Computed values

transition-state theory on r2SCAN+rVV10 run on a-SiO2 with a low mass density, one H2 molecule (remark: not checked against measurements; the glass is a bond-switching model; may be far too high, as there is hardly a barrier; uncertain by an order of magnitude or more; a real film may be far more permeable; in some cells the top is approximate, as no saddle converged, or one of the path's saddles is unconfirmed, so the barrier may be too low) finished: log₁₀[P/(mol m⁻¹ s⁻¹ Pa⁻¹)] for the dilute gas at 25 °C, 5-cell median = -12.1, log₁₀[P/(mol m⁻¹ s⁻¹ Pa⁻¹)] for the dilute gas at 200 °C, 5-cell median = -12.1, log₁₀[P/(mol m⁻¹ s⁻¹ Pa⁻¹)] for the dilute gas at 400 °C, 5-cell median = -12.0, log₁₀[P/(mol m⁻¹ s⁻¹ Pa⁻¹)] for the dilute gas at 900 °C, 5-cell median = -11.8
transition-state theory on rev-vdW-DF2 on r2SCAN+rVV10 geometries run on amorphous hydrogenated carbon (a-C:H) containing 36 at.% hydrogen (C96H54 model), one Kr atom (remark: not checked against measurements; the glass is a bond-switching model; uncertain by an order of magnitude or more; a real film may be far more permeable) finished: log₁₀[P/(mol m⁻¹ s⁻¹ Pa⁻¹)] for the dilute gas at 25 °C, 5-cell median = -64.0, log₁₀[P/(mol m⁻¹ s⁻¹ Pa⁻¹)] for the dilute gas at 200 °C, 5-cell median = -45.6, log₁₀[P/(mol m⁻¹ s⁻¹ Pa⁻¹)] for the dilute gas at 400 °C, 5-cell median = -36.3
transition-state theory on r2SCAN on r2SCAN+rVV10 geometries run on a-SiCN:H (39 at.% H, Si36N22C28H54), one HF molecule (remark: not checked against measurements; the glass is a bond-switching model; for the intact gas, which may also react with the glass; uncertain by an order of magnitude or more; a real film may be far more permeable; in some cells a lower path may be missing, or the barrier is only a lower bound for its path, or the top is approximate, as no saddle converged, or what the saddle joins is unconfirmed) finished: log₁₀[P/(mol m⁻¹ s⁻¹ Pa⁻¹)] for the dilute gas at 200 °C, 5-cell median = -13.7, log₁₀[P/(mol m⁻¹ s⁻¹ Pa⁻¹)] for the dilute gas at 400 °C, 5-cell median = -13.7
transition-state theory on r2SCAN+rVV10 run on fluorosilicate glass (SiOF) with 7% F (modelled as Si36F8O68), one Kr atom, at one cell's bottleneck, in a ring of 11 Si and 11 O atoms, centred 1.65 Å from the nearest atom of the undisturbed glass, closest contact Kr to F 2.71 Å (remark: not checked against measurements; the glass is a bond-switching model; uncertain by an order of magnitude or more; a real film may be far more permeable) finished: log10 permeability coefficient (mol m⁻¹ s⁻¹ Pa⁻¹) for that cell at 200 °C, dilute gas = -28.8, log10 permeability coefficient (mol m⁻¹ s⁻¹ Pa⁻¹) for that cell at 400 °C, dilute gas = -24.5, log10 permeability coefficient (mol m⁻¹ s⁻¹ Pa⁻¹) for that cell at 900 °C, dilute gas = -20.1
transition-state theory on PBE0-D3(BJ) on r2SCAN+rVV10 geometries run on hydrogen-free silicon oxycarbide glass with 9 atomic percent carbon (simulated as Si42C10O64), one CH4 molecule (remark: not checked against measurements; the glass is a bond-switching model; may hold only below about 10^5 Pa; uncertain by an order of magnitude or more; a real film may be far more permeable) finished: log₁₀[P/(mol m⁻¹ s⁻¹ Pa⁻¹)] for the dilute gas at 25 °C, 5-cell median = -35.7
transition-state theory on r2SCAN+rVV10 run on porous organosilicate glass (SiCOH) with a CH3:Si ratio of 2:3 (Si27C18O45H54 model), one triplet O2 molecule (remark: not checked against measurements; the glass is a bond-switching model; the search can miss sites where the gas takes an electron or reacts; may be far too high, as there is hardly a barrier; uncertain by an order of magnitude or more; a real film may be far more permeable; in some cells the top is approximate, as no saddle converged, or a lower path may be missing) finished: log₁₀[P/(mol m⁻¹ s⁻¹ Pa⁻¹)] for the dilute gas at 25 °C, 5-cell median = -11.1, log₁₀[P/(mol m⁻¹ s⁻¹ Pa⁻¹)] for the dilute gas at 200 °C, 5-cell median = -11.6, log₁₀[P/(mol m⁻¹ s⁻¹ Pa⁻¹)] for the dilute gas at 400 °C, 5-cell median = -11.8
transition-state theory on r2SCAN+rVV10 run on a-SiC:H (42 at.% H, Si40C44H60), one triplet O2 molecule (remark: not checked against measurements; the glass is a bond-switching model; the search can miss sites where the gas takes an electron or reacts; uncertain by an order of magnitude or more; a real film may be far more permeable; in some cells the gas is partly an ion, which semilocal DFT favours, or another electronic state may be lower) finished: log₁₀[P/(mol m⁻¹ s⁻¹ Pa⁻¹)] for the dilute gas at 25 °C, 5-cell median = -41.8, log₁₀[P/(mol m⁻¹ s⁻¹ Pa⁻¹)] for the dilute gas at 200 °C, 5-cell median = -32.1, log₁₀[P/(mol m⁻¹ s⁻¹ Pa⁻¹)] for the dilute gas at 400 °C, 5-cell median = -27.2